Pd₇AuAs₂ (palladium gold arsenide) in #139
functional: DFT (r2SCAN)
bulk modulus B0: 158 GPa

AuHgTeF in #11
functional: an optimally tuned hybrid with spin-orbit coupling
theoretical Eg: 2.40 eV